At the DFT-r2SCAN level, oxygen-vacancy–chlorine complex near the amorphous SiO2/amorphous InGaZnO4 interface (model no. 2) (in the amorphous SiO2, 5.7 Å away from interface 1) (remark: one site in one model; one charge is only metastable; the same calculation in HSE06 missed its lab check) shows an ε(+1/0) − E_VBM, a-InGaZnO4 of 2.81 eV.

At the DFT-r2SCAN level, O vacancy with added S near the amorphous Al2O3/amorphous InGaZnO4 interface (in the amorphous InGaZnO4, 2.4 Å away from interface 1) (remark: one site in one model; the glass itself may hold the carrier; includes a wider rearrangement of the stack; the same calculation in HSE06 missed its lab check) shows an ε(+2/0) − E_VBM, a-InGaZnO4 of 0.88 eV.